{"compound": "GaP doped with magnesium to 2×10¹⁶ cm⁻³ and strained by +0.6%", "method": "effective-mass theory with HSE06 parameters and dopant level", "remark": "the next with an even envelope", "splitting to the next level [meV]": 32.6}
{"compound": "Si with 8×10¹⁵ cm⁻³ Ga at +0.35% strain", "method": "effective-mass theory with HSE06 parameters and dopant level", "remark": "the next with an even envelope", "splitting to the next level [meV]": 25.5}